Calculations on an extra molybdenum atom in fluorosilicate glass (SiOF) with F content of 7% (charge +3, Fermi level at mid-gap, mean over cells' lowest sites) with r²SCAN (remark: not checked against measurements; the glass is a bond-switching model) yield a solution energy with bulk molybdenum as the reference state of 8.52 eV and a solution energy relative to a free Mo atom of 2.90 eV.

Calculations on interstitially incorporated Ba in amorphous SiO₂ (charge 0, mean over cells' lowest sites) with HSE06 on r2SCAN geometries (remark: not checked against measurements; a learned potential made the glass) yield a solution energy relative to a free Ba atom of -2.32 eV.

Calculations on one Ar atom in amorphous phase of HfO₂ (at one cell's lowest site, centred 2.24 Å from the nearest atom of the undisturbed glass, closest contact Ar to O 2.58 Å) with r2SCAN+rVV10 (remark: not checked against measurements; a learned potential made the glass) yield a binding energy of the dissolved species in the host (free gas as zero, negative if bound) of 1.42 eV and a ZPE correction to E_sol of 0.03 eV.

With PBEsol on r2SCAN geometries, we obtain for interstitial Mo in a-SiN:H with 20 at.% H (charge 0, mean over cells' lowest sites) (remark: not checked against measurements; the glass is a bond-switching model; the glass settled further in some cells; this method may prefer other sites) a solution energy with bulk molybdenum as the reference state of 2.83 eV and a solution energy relative to a free Mo atom of -4.29 eV.

Calculations on one N2 molecule in amorphous SiO₂ structure of typical density obtained via bond-switching moves (at one cell's lowest site, centred 2.82 Å from the nearest atom of the undisturbed glass, closest contact N to O 2.89 Å) with r2SCAN+rVV10 (remark: not checked against measurements; the glass is a bond-switching model) yield a binding energy of the dissolved species in the host (free gas as zero, negative if bound) of -0.27 eV and a ZPE correction to E_sol of 0.03 eV.

Calculations on the point defect Iᵢ in Al₃Sc (Pm-3m, No. 221) (most stable site, I takes a site of Al and pushes that atom out, I next to 10 Al and 4 Sc, host Al displaced off the lattice sites, I taken from I2 gas) with RPBE on rescaled r2SCAN geometries (remark: not checked against measurements; the small cell strains the interstitial, raising its energy) yield an E_sol (no ZPE) of 5.40 eV and a solution energy E_sol with r²SCAN ZPE of 5.42 eV.

With RPBE on r2SCAN geometries, we obtain for the point defect Co_{Mo} in MoP (P-6m2, No. 187) (rich limits set by the pure elements or spontaneous vacancies, ignoring other compounds) (remark: not checked against measurements) a solution energy of Co under Mo-rich conditions, relative to bulk Co of 1.44 eV and a solution energy of Co under P-rich conditions, relative to bulk Co of 0.18 eV.

Calculations on the point defect Na_{W} in WC (P-6m2, No. 187) with PBEsol on r2SCAN geometries (remark: not checked against measurements; may not be converged with the cell's size) yield a defect formation energy of dissolved Na, chemical potentials fixed by bulk Na and bulk W of 6.70 eV.

With RPBE on rescaled r2SCAN geometries, we obtain for the point defect Pᵢ in CuAl₂ (I4/mcm, No. 140) (most stable site, P taken from P2 gas) (remark: not checked against measurements) an E_sol (no ZPE) of 0.17 eV and a solution energy E_sol with r²SCAN ZPE of 0.21 eV.

With RPBE on r2SCAN geometries, we obtain for the point defect Coᵢ in HfN (Fm-3m, No. 225) (remark: not checked against measurements; it pushes an atom of N off its site) an impurity formation energy of Co with μ_Co = E_bulk(Co) of 6.06 eV.

With PBEsol on rescaled r2SCAN geometries, we obtain for oxygen trapped by the silicon vacancy in RhSi (Pnma, No. 62) (O next to 2 Si and 1 Rh, including the vacancy's formation, O taken from O2 gas, removed Si referred to the pure element) (remark: not checked against measurements) an E_sol (no ZPE) of 1.84 eV and a solution energy E_sol with r²SCAN ZPE of 1.86 eV.

With r2SCAN+rVV10 on r2SCAN geometries, we obtain for interstitially incorporated K in amorphous Al₂O₃ (charge +1, Fermi level at mid-gap, mean over cells' lowest sites) (remark: not checked against measurements; a learned potential made the glass; the glass settled further in some cells) a solution energy with bulk potassium as the reference state of -1.48 eV and a solution energy relative to a free K atom of -2.39 eV.

Calculations on interstitial Cl in AuAl2 (Fm-3m) (most stable site, Cl taken from HCl with release of H2) with RPBE on rescaled r2SCAN geometries (remark: not checked against measurements) yield an E_sol (no ZPE) of 3.42 eV and a solution energy E_sol with r²SCAN ZPE of 3.40 eV.

Calculations on interstitially incorporated Sb in amorphous Si₂N₂O (charge +3, Fermi level at mid-gap, mean over cells' lowest sites) with HSE06 on r2SCAN geometries (remark: not checked against measurements; a learned potential made the glass; the guest binds to a flaw of the glass in some cells) yield a solution energy relative to a free Sb atom of 3.22 eV.

Calculations on interstitial N in Mo (Im-3m) (most stable site, N next to 6 Mo, N taken from NH3 with release of H2) with PBEsol on rescaled r2SCAN geometries (remark: the same calculation in r2SCAN missed its lab check on heats of solution) yield an E_sol (no ZPE) of 1.52 eV and a solution energy E_sol with r²SCAN ZPE of 1.11 eV.

With PBE0-D3(BJ) on r2SCAN+rVV10 geometries, we obtain for one triplet O2 molecule in amorphous Si₄₂C₁₀O₆₄ cell representing H-free SiOC with 9 at.% C (at one cell's lowest site, centred 3.08 Å from the nearest atom of the undisturbed glass, closest contact O to O 3.02 Å) (remark: not checked against measurements; the glass is a bond-switching model; the search can miss sites where the gas takes an electron or reacts) a binding energy of the dissolved species in the host (free gas as zero, negative if bound) of -0.21 eV.